First-principles data

According to r2SCAN, TiW3 (space group Immm, no. 71) has an E_ads(H) from r2SCAN of -1.18 eV, an E_ads(S) from r2SCAN of -3.56 eV and a r2SCAN-calculated ΔΔE_ads(H − S) of 2.38 eV.
According to r2SCAN, the (110) facet of NiPtAl2 (space group P4/mmm, no. 123) (spin-restricted) has an E_surf of 1.39 J m-2.
At the r2SCAN level, Sc5TeSe5 (space group C2/m, no. 12) shows a shear modulus of 44 GPa and a Young's modulus E of 109 GPa.
According to r2SCAN, cubic spinel ZnIn2O4 has an atomic volume of 12.7 A^3/atom.
According to r2SCAN, DyMnOs (space group Imma, no. 74) (remark: 4f moments left out) has a magnetic moment per atom of 0.00 μB/atom.
According to the study of adsorption in HSE06 (starting from r2SCAN+rVV10's structures), the (214) facet of Cs4AuCl3 (space group P4/mmm, no. 123) (slab: large) has a HSE06 adsorption energy of CO of -0.09 eV.
At the r2SCAN+rVV10 level, Bi3AlO6 (space group Cmc2_1, no. 36) shows a magnetic moment per atom of 0.00 μB/atom.
At the r2SCAN level, Ca3Ga2O6 (space group Pmc2_1, no. 26) shows a magnetic moment per atom of 0.00 μB/atom.
According to r2SCAN, Bi3SiO7 (space group P6_3, no. 173) has an E_f of -1.65 eV/atom.
At the PBEsol level, Bi11CrF36 (space group C2, no. 5) (remark: the magnetic order is undecided) shows a magnetic moment per atom of 0.06 μB/atom.
At the r2SCAN+rVV10 level, Hg4CdTeS4 (space group I-4m2) (face: (1 1 10)) shows an area fraction of {1 1 10} facets in the Wulff shape of 25 %.
According to HSE06, Sr2Nb2O7 (space group Cmc2_1, no. 36) has a calculated energy gap of 4.24 eV. In the lab, it shows a band gap of 3.9 eV (layered perovskite).